- CaCoTa2N4 (Cmcm, orthorhombic): r2SCAN net moment 0.0 μB per atom
- kesterite copper zinc silicon selenide: r2SCAN distance to the next valence band 0.01 eV
- monoclinic Na4P4O12·4H2O (P21/c): r2SCAN energy of formation -1.9 eV per atom [experimental value: formation enthalpy = -1536.8 kJ/mol for NaH2PO4 (298 K)]
- Sr2BeP2 (Cmc2_1, orthorhombic): HSE06 theoretical least direct gap 1.32 eV, theoretical band gap with spin-orbit coupling 0.27 eV, theoretical least direct gap with spin-orbit coupling 1.32 eV
- Ta3Nb2W (P2_1/m, monoclinic): r2SCAN mean Bader basin volume (Ta) 17.7 Å³, mean Bader basin volume (Nb) 16.4 Å³, mean Bader basin volume (W) 20.1 Å³
- La3Au3Si2 (Cmcm, orthorhombic): r2SCAN plasma frequency 2.11 eV, rms Fermi velocity 2.98 ×10⁵ m/s, resistivity times mean free path 34.8 ×10⁻¹⁶ Ω m², lowest plasma frequency 1.65 eV, highest plasma frequency 2.55 eV, resistivity times mean free path along best axis 25.1 ×10⁻¹⁶ Ω m²
- Cu3Ag2Au4 (C2/m, monoclinic): r2SCAN interband ε2 (3 eV) 6.5, interband ε2 (5 eV) 4.6
- AgTa2O6 (P4/mmm, tetragonal): r2SCAN volume 14 Å³ per atom
- LaCeH4 (P4/mmm, tetragonal): r2SCAN electrons per atom (filled shells, Ce 4f) 1.1, band centre from the Fermi level (filled shells, Ce 4f) -0.51 eV, electrons per atom (filled shells, H 1s) 1.1, band centre from the Fermi level (filled shells, H 1s) -4.29 eV
- C16H14CaN2O4 (C2/c): r2SCAN+rVV10 hole mass (at 6° from c) 1.4 m_e, hole mass (at 6° from the normal to the bc plane) 1.6 m_e
- Sc5Fe2Ag (I4/mcm): r2SCAN volume 20 Å³ per atom
- Y3GaS (Cmcm): r2SCAN+rVV10 field gradient Vzz (Ga) 3.45 ×10²¹ V/m², field gradient's asymmetry (Ga) 0.23, quadrupole coupling size (Ga) 14.3 MHz, highest NQR line (Ga) 7.20 MHz, field gradient Vzz (S) -1.78 ×10²¹ V/m², field gradient's asymmetry (S) 0.65